WC run on Nb6TeSe in Pm-3 (remark: doubtful: it includes the strain energy of another functional's geometry) finished: mixing energy relative to Nb3Te and Nb3Se in the Pm-3n structure = 17.49 meV/atom